Computed values

When Ti diffusion along the Σ5 (001) twist grain boundary in bcc Mo is calculated with RPBE (remark: the same calculation in r2SCAN missed its lab check), the E_segr vs the solute in its ground-state site in bulk Mo (<0 = bound) is 0.12 eV.